Crystal & Symmetry & System & expt. & Functional & Remark & Result \\
\hline
Au (gold) & Fm-3m, #225 & - & - & MACE-MPA-0 (machine-learned potential) & - & highest zone-centre vibration of the computed cell 129.3 cm⁻¹ \\
Sn5SbAs6 & Cm, #8 & - & - & rev-vdW-DF2 & doubtful: it includes the strain energy of another functional's geometry & formation energy 0.00 eV per atom \\
Ga2InN3 & Cm, #8 & -3% strain along the [010] axis, no transverse cell relaxation & - & HSE06@PBE & - & calculated band gap 1.78 eV \\
NiPtCo2 & R3m, #160 & - & - & EAM (force field) & - & volume 12.0 Å³ per atom \\
CoCuIr4O8 & F-43m & - & - & r2SCAN & doubtful: it includes the strain energy of another functional's geometry & formation energy -0.67 eV per atom \\
Co3Au2Ag3Sn4 & P2/m & - & - & PBE & - & net magnetic moment 0.21 μB per atom \\
Sn2CuAu & Pnnm, #58 & (100) in-plane biaxial strain of -1.5% & - & PBE & - & lattice constant a 5.392 Å; lattice constant b 7.300 Å; lattice constant c 4.323 Å; density 9.717 g/cm³; mean distance to the nearest neighbour 2.723 Å; shortest distance from Au to its first shell of neighbours 2.696 Å \\
A15 IrTi3 & - & - & a = 5.009 Å (A15) & PBE & - & lattice constant a 5.016 Å; density 8.837 g/cm³; mean distance to the nearest neighbour 2.582 Å; shortest distance from Ti to its first shell of neighbours 2.508 Å; longest distance from Ti to its first shell of neighbours 3.072 Å \\
HfGe2SiO8 & P2, #3 & - & - & SevenNet-l3i5 (machine-learned potential) & - & formation energy -2.27 eV per atom \\
AgCoF4 & P213 & - & - & PBE+U & - & net magnetic moment 0.67 μB per atom \\
TaS2 (tantalum(IV) sulfide) & - & nanosheet, ε_biax = +1.6% in plane & - & PET-MAD-S 1.6 (machine-learned potential) & without LO-TO splitting & highest zone-center phonon frequency 351 cm⁻¹ \\
chalcopyrite CuInSe2 & I-42d & - & band gap 1.04 eV (298 K) & PBEsol+D3 & - & calculated band gap 0.00 eV \\